compound	case	functional	remark	⁶⁷Zn NMR quadrupolar coupling parameter C_Q [MHz]
glassy InGaZnO4	Zn atom (bonded to 4 O; 1.98 Å from the defect) at an O vacancy (charge +2; the missing O was bonded to 1 Ga and 2 Zn; nearest metals Zn at 2.0 Å, Zn at 2.0 Å, Ga at 2.6 Å, Ga at 2.9 Å and In at 3.7 Å)	HSE06 on r²SCAN geometries	such values missed their lab check; a learned potential made the glass; includes a lasting rearrangement of the glass	28.6